According to rev-vdW-DF2, Mo(N(CH3)2)4 adsorbed on Si-terminated tetragonal MoSi2(112) precovered with 19.4 Mo per nm² (1.65 nm² of surface per periodic cell) (remark: this method missed its lab check on clean surfaces) has an adsorption energy (negative if bound) of -5.13 eV. According to transition-state theory on r2SCAN+rVV10, the reaction Zn-O + H2 → Zn-H + H-O of one molecule with one Zn-O bond in amorphous ZnSnO3 (at one 2.07 Å bond picked as typical, with the attacked Zn bonded to 4 O, and the leaving O to 3 Zn and 1 Sn at angles of 80°, 109° and 125° to the bond) (remark: not checked against measurements; a learned potential made the glass; other bonds change too; may be several orders of magnitude too high; the search is unsure in glasses with a metal; reducing the cations instead may be far more favourable; the energy may include a settling of the glass; a higher saddle may lie on the way; no tunnelling or back reaction) has a log10 of the rate per bond in s⁻¹ (in equilibrium with the gas at 1 bar, 25 °C) of -24.5. According to rev-vdW-DF2, a 5-layer stack of H-MoTe2 in AbA BcB AbA BcB CaC stacking (sites lettered from the bottom, anions in capitals) (remark: not checked against measurements) has a mean electrostatic potential at layer 2's atoms minus layer 1's (from the bottom) of -43.4 mV, a mean electrostatic potential at layer 3's atoms minus layer 2's (from the bottom) of 51.2 mV, a mean electrostatic potential at layer 4's atoms minus layer 3's (from the bottom) of -55.7 mV and a mean electrostatic potential at layer 5's atoms minus layer 4's (from the bottom) of -65.9 mV. According to HISS, vanadium (V, which isn't a vacancy) on Mg's site in MgO in Fm-3m (net spin 1 μB at charge +2 and 2 μB at charge +1) has a mass-weighted displacement ΔQ between the charge states (+2/+1) of 1.22 amu^½ Å and a largest displacement of an atom between the charge states (+2/+1) of 0.15 Å. At the LAK on r2SCAN geometries level, an H atom (neighbours Ga at 1.63 Å (which has 4 O), Ga at 1.74 Å (4 O); nearest O at 2.28 and 2.47 Å) at an O vacancy holding one H (charge +1; as H on metal; the missing O was bonded to 3 Ga; nearest metals Ga at 1.7 Å, Ga at 1.9 Å, Ga at 2.2 Å, In at 3.2 Å and Ga at 3.7 Å) in a-InGaO (In:Ga = 1:2) (remark: such values missed their lab check, which had only other elements; a learned potential made the glass; includes a lasting rearrangement of the glass) shows a quadrupole coupling C_Q of ²H of 0.066 MHz and a field-gradient asymmetry η of 0.68. At the rev-vdW-DF2 level, the elementary step *Al(CH3)2 + *NiCl2 → *Al(CH3)2Cl + *NiCl on the Ni(111) surface (remark: this method missed its lab check; only an estimate, as no saddle converged) shows an activation barrier from the separately adsorbed reactants of 0.39 eV. At the collision theory for hard spheres 5 Å across level, the gas-phase insertion AlH(CH3)2 + SiHCl → AlH(SiHClCH3)(CH3) (remark: not checked against measurements; no saddle was found, and the real rate may be far lower; may be far slower at low pressure) shows a log10 of an upper bound on the rate constant in cm³ molecule⁻¹ s⁻¹ (100 °C, high-pressure limit) of -9.4, a log10 of an upper bound on the rate constant in cm³ molecule⁻¹ s⁻¹ (200 °C, high-pressure limit) of -9.3, a log10 of an upper bound on the rate constant in cm³ molecule⁻¹ s⁻¹ (300 °C, high-pressure limit) of -9.3 and a log10 of an upper bound on the rate constant in cm³ molecule⁻¹ s⁻¹ (400 °C, high-pressure limit) of -9.3. According to DFT (r2SCAN), a Ga atom (bonded to 4 O; 3.80 Å from the defect) at an O vacancy holding two H (charge +2; as one H on metal and a hydroxyl; the missing O was bonded to 4 Zn; nearest metals Zn at 1.9 Å, Zn at 1.9 Å, Zn at 2.0 Å, Zn at 2.0 Å and Ga at 3.6 Å) in amorphous oxide with a metal composition of In:Ga:Zn = 5:1:6 (remark: such values missed their lab check; a learned potential made the glass) has a quadrupole coupling C_Q of ⁷¹Ga of -10.0 MHz and a field-gradient asymmetry η of 0.88.